First-principles data

With PET-OMat-S (machine-learned potential), we obtain for Ca10CuAg (I4/mmm) (+2.4% biaxial strain in the (110) plane, other dimensions held) a frequency of the lowest Γ-point optical mode (negative values denote imaginary frequencies) of 43.15 cm-1.

Calculations on Ba2N2F (#15) (+2% biaxial strain in the (001) plane, other dimensions held) with r2SCAN yield a density of states N(E) averaged over approximately EF ± 0.2 eV of 0.387 states/eV per atom, an energy relative to the unstrained structure of 3.822 meV per atom and a mean in-plane stress σ∥ (positive = tensile) of 1.327 GPa.

Calculations on MgTiF6 (#148) with r2SCAN (remark: doubtful: two programs disagree under PBEsol) yield a unit-cell parameter a of 5.239 angstrom and a lattice constant c of 13.34 angstrom.

With RPA@r²SCAN, we obtain for rock salt BP a total energy per atom referenced to the zinc-blende (B3) structure of 1231 meV per atom.